First-principles data

At the DFT (LDA) level, CaMg<sub>2</sub>NP in P4/mmm shows an E<sub>onset</sub> (α = 10 μm⁻¹) of 1.497 eV, a reflectance at 589 nm of 34.31 %, an index of refraction at 589 nm of 3.663, an optical extinction coefficient at a wavelength of 589 nm of 0.750, an index of refraction at 193 nm of 1.474 and an optical extinction coefficient at a wavelength of 193 nm of 1.874.
At the evGW0@r2SCAN level, CsIO<sub>3</sub> in Pmn2<sub>1</sub> shows an E<sub>onset</sub> (α = 10 μm⁻¹) of 5.166 eV, a reflectance at 589 nm of 10.16 %, an index of refraction at 589 nm of 1.936, an optical extinction coefficient at a wavelength of 589 nm of 0.000, an index of refraction at 193 nm of 2.189 and an optical extinction coefficient at a wavelength of 193 nm of 0.776.
At the mTASK level, Bi<sub>3</sub>O<sub>4</sub>Br in P4/mmm shows an E<sub>onset</sub> (α = 10 μm⁻¹) of 4.405 eV, a reflectance at 589 nm of 15.10 %, an index of refraction at 589 nm of 2.271, an optical extinction coefficient at a wavelength of 589 nm of 0.000, an index of refraction at 193 nm of 2.541 and an optical extinction coefficient at a wavelength of 193 nm of 1.210.
At the evGW0@r2SCAN level, Rb2NaAlCl6 in Fm-3m shows an E<sub>onset</sub> (α = 10 μm⁻¹) of 9.310 eV, a reflectance at 589 nm of 5.206 %, an index of refraction at 589 nm of 1.591, an optical extinction coefficient at a wavelength of 589 nm of 0.000, an index of refraction at 193 nm of 1.717 and an optical extinction coefficient at a wavelength of 193 nm of 0.000.
According to DFT-PBEsol, NaCuAl<sub>2</sub>O<sub>4</sub> in R-3m (2/2 SL) has an E<sub>onset</sub> (α = 10 μm⁻¹) of 3.018 eV, a reflectance at 589 nm of 13.75 %, an index of refraction at 589 nm of 2.172, an optical extinction coefficient at a wavelength of 589 nm of 0.110, an index of refraction at 193 nm of 1.951 and an optical extinction coefficient at a wavelength of 193 nm of 0.473.
According to DFT-HSE06, RbK2OCl in P4/mbm has an E<sub>onset</sub> (α = 10 μm⁻¹) of 5.164 eV, a reflectance at 589 nm of 6.097 %, an index of refraction at 589 nm of 1.656, an optical extinction coefficient at a wavelength of 589 nm of 0.010, an index of refraction at 193 nm of 1.737 and an optical extinction coefficient at a wavelength of 193 nm of 0.234.
According to TASK, Li<sub>2</sub>SrPbAs<sub>2</sub> in P-3m1 has an E<sub>onset</sub> (α = 10 μm⁻¹) of 2.028 eV, a reflectance at 589 nm of 44.59 %, an index of refraction at 589 nm of 4.915, an optical extinction coefficient at a wavelength of 589 nm of 0.700, an index of refraction at 193 nm of 1.320 and an optical extinction coefficient at a wavelength of 193 nm of 1.413.